PET-OMat-S+D3(BJ) (machine-learned potential) run on Zn2GeP2Cl2 (space group C2, No. 5) finished: GH = 18.76 GPa, polycrystalline Young's modulus (Hill) = 46.61 GPa, Hill-averaged Poisson ratio = 0.242, vL (polycrystal) = 3.909 km s⁻¹, S-wave velocity of the polycrystalline material = 2.280 km s⁻¹, Debye temperature (elastic) = 268.3 K
PET-OMat-S (machine-learned potential) run on GaAs (space group P6_3/mmc, No. 194) finished: GH = 11.59 GPa, polycrystalline Young's modulus (Hill) = 33.04 GPa, E − EWZ = 328.2 meV/atom; vs expt.: GaAs (F-43m): shear modulus 48.7 GPa, Young's modulus 118 GPa
PBE run on hexagonal La2O3 (space group P-3m1, No. 164) finished: GH = 36.79 GPa, polycrystalline Young's modulus (Hill) = 99.66 GPa, elastic stiffness c11 = 197.3 GPa, elastic stiffness c12 = 118.5 GPa, elastic stiffness c13 = 77.96 GPa
PET-OMAD-S (machine-learned potential) run on Al5P2As2Sb (space group R3m, No. 160) finished: GH = 34.09 GPa, polycrystalline Young's modulus (Hill) = 87.70 GPa, elastic stiffness c11 = 117.2 GPa, elastic stiffness c12 = 47.10 GPa, elastic stiffness c13 = 38.01 GPa, elastic stiffness c33 = 134.5 GPa